First-principles data

formula; space group; case; theory; remark; result
otherwise hydrogen-terminated Si(001) 2x1 surface whose outermost substrate layer is Ge; -; "reaction SiH2* → Si* + H2(g) (elimination from an adsorbed fragment; the group's H leaves with one of its own H atoms) bridging the two atoms of one dimer (Ge and Ge), slab model with a 2.36 nm² lateral cell"; RPBE//r²SCAN+rVV10; "not checked against measurements; a higher saddle may lie on the way"; "forward reaction barrier, E_a,fwd 1.69 eV; reverse activation barrier measured from the adsorbed final state 0.48 eV"
diamond (carbon); -; Ge–vacancy pair (GeC–VC), spin magnetic moments of 1 and 2 μB in charge states +1 and 0, respectively; DFT (r2SCAN); such values missed their lab check; "relaxation energy in charge state +1, from the equilibrium geometry of charge state 0 0.03 eV; S (q = +1, from the q = 0 geometry) 0.24; effective phonon energy ħΩ in charge state +1, along the +1/0 configuration coordinate 126 meV; relaxation energy in charge state 0, from the equilibrium geometry of charge state +1 0.03 eV; S (q = 0, from the q = +1 geometry) 0.25; effective phonon energy ħΩ in charge state 0, along the +1/0 configuration coordinate 130 meV"
SiO2(101) (α-cristobalite, 4.9 single silanols/nm²); -; "band of the O-H stretch of hydrogen-bonded OH bonded to Si (the highest in wavenumber of 3 such; one mode per cell) at the reacting site after the step O-H* + Si(nPr)(OMe)3 → O-Si(nPr)(OMe)2* + MeOH, computational cell 1.6 nm² in area"; r²SCAN+rVV10; "not checked against measurements; the product may have lower forms"; integrated IR absorption intensity per cell, polarised along the surface normal 11 km/mol
the reaction SiCl2CH3* → SiClCH3* + Cl* on Co/Si-terminated CoSi(100); -; -; optB88-vdW//rev-vdW-DF2; not checked against measurements; energy change of the surface reaction, each species adsorbed on its own 0.17 eV
Ru(Me-amd) adsorbed on Ru(10-15); -; Me-amd: N,N'-dimethylacetamidinate; rev-vdW-DF2; -; "Bader net charge Q_ads -0.22 e; ΔΦ upon adsorption (1 adsorbate per 1.35 nm²) -1.04 eV; largest harmonic frequency of the adsorbed species 3065 1/cm"
formation of cyclo[C(CH2CH3)CH2CH2CHCH]* and H* from cyclo[C(CH2CH3)CH2CH2CH2CH]* on the Si termination of IrSi(011) (lattice constants b < a < c); -; -; optB88-vdW//rev-vdW-DF2; the same calculation in rev-vdW-DF2 missed its lab check; "intrinsic activation energy of the surface step, from the adsorbed reactant 0.80 eV; transition-state energy referenced to the vapor-phase reactant -0.50 eV"
bilayer of H-WSTe (Te-W-S from the bottom) on WSe2 in AbA BcB stacking; -; stacking sequence read from the bottom up, capital letters denote anions, lattice-matched by strain; HSE06-D3(BJ) on r²SCAN+rVV10 geometries; not checked against measurements; dipole potential step (upper vacuum relative to lower vacuum) -1474.0 mV
the gas-phase protolysis Rh(C2H4)2(acac) + HCOOH → Rh(C2H4)2(HCOO) + Hacac; -; Hacac: acetylacetone (enol), acac: acetylacetonate; PBE0-D3(BJ)//ωB97X-D3(BJ); "the same calculation in ωB97M-V missed its lab check on activation energies; the saddle lies below the separated products"; activation enthalpy ΔH‡ at 298 K for the singlet pathway from isolated reactants -9.5 kJ mol⁻¹
a 5-atom Ni cluster on Cu(100); -; lowest form found, unreacted with the surface; RPBE; "the same calculation in r2SCAN+rVV10 missed its lab check; a larger cell may hold a lower, longer shape"; E_detach (one atom to an isolated adatom) 0.46 eV
beta-gallium(III) oxide; C2/m, no. 12; Sr replacing Ga (SrGa), charge -1, on the Ga site with 6 O at 1.94 to 2.07 Å, atom: O with 2 Ga at 1.78 Å and 1 Sr at 2.26 Å, 2.3 Å from the defect; PBEsol ΔSCF on r²SCAN geometries; such values missed their lab check; "O 1s BE shift referenced to the same crystallographic site in the pristine host -1.17 eV; O 1s binding energy minus its site-averaged value in the defect-free lattice -1.06 eV"
non-crystalline In–Ga–Zn oxide with [In]:[Ga]:[Zn] = 1:2:1; -; "Ga atom (bonded to 4 O; 3.74 Å from the defect) at interstitial H (charge -1; as a hydroxyl; nearest metals In at 2.6 Å, Ga at 2.6 Å, In at 2.6 Å, Ga at 2.9 Å and Ga at 3.3 Å)"; DFT (r2SCAN); "not checked against measurements; a learned potential made the glass; metals trap two of the electrons, and in HSE06 such forms are almost never as stable as charge +1; includes a lasting rearrangement of the glass; without the cell's charged background, about 0.2 eV higher per unit of positive charge; with the core hole its sign may differ"; "initial-state Ga 1s core-level shift (CLS) from the mean Ga binding energy in the defect-free film -0.06 eV; Ga 1s BE shift (initial state only, same atom, defective minus pristine) 0.07 eV"
isolated Mo adatom on Ta(110) whose top layer contains Ag at a fraction of 1/4; -; -; r²SCAN+rVV10; the added element's arrangement is assumed; "shortest distance to an Ta atom at the most stable adsorption site 2.36 Å; height h at the preferred adsorption site, above the top atom of the clean surface 1.40 Å; Bader charge at the preferred adsorption site -0.36 e; abs(m_s) of the adatom from Hirshfeld partitioning, lowest-energy adsorption site 0.00 Bohr magnetons"
the gas-phase silylation Ti(N(CH3)2)4 + Si2H6 → Ti(N(CH3)2)3(SiH3) + SiH3N(CH3)2; -; -; transition-state theory with Eckart tunneling on ωB97M-V//ωB97X-D3(BJ); "not checked against measurements; part of the path wasn't followed, so the barrier may be higher"; "log10 of the bimolecular rate constant in cm³/(molecule·s) at 100 °C (high-pressure limit) -29.0; log10 of the bimolecular rate constant in cm³/(molecule·s) at 200 °C (high-pressure limit) -26.4; log10 of the bimolecular rate constant in cm³/(molecule·s) at 300 °C (high-pressure limit) -24.6; log10 of the bimolecular rate constant in cm³/(molecule·s) at 400 °C (high-pressure limit) -23.3"
amorphous In-Ga-Zn oxide (In:Ga:Zn = 2:1:1); -; "interstitial H (charge 0; as H on metal; nearest metals Zn at 1.7 Å, In at 2.1 Å, Zn at 2.6 Å, In at 2.8 Å and In at 3.0 Å)"; DFT (r2SCAN); "not checked against measurements; a learned potential made the glass; the structure isn't a minimum in HSE06; this form is never the stable one in HSE06"; "overall ESR hyperfine broadening from In, Ga and H nuclei (standard deviation σ) 18.5 mT; root-mean-square width of the entire electron spin resonance spectrum arising from indium, gallium and hydrogen hyperfine interactions (neglecting the nucleus that broadens it most) 13.6 mT; spin participation ratio (as a fraction of a cell of about 170 atoms) 0.050"
wz-Al0.75Sc0.25N with a cation-site Y concentration of 16.7%; -; ε = -1% (biaxial), (0001) film, Al28Sc12Y8N48 SQS supercell, collective wurtzite-to-wurtzite inversion via the layered-hexagonal geometry; DFT (r2SCAN); -; spontaneous polarization P_s (half the switched charge along c) 107.2 μC/cm²
dissociative electron attachment to gas-phase IrO3 yielding IrO2⁻ + O; -; -; PBE0-D3(BJ)//ωB97X-D3(BJ); not checked against measurements; thermochemical threshold at 0 K 0.93 eV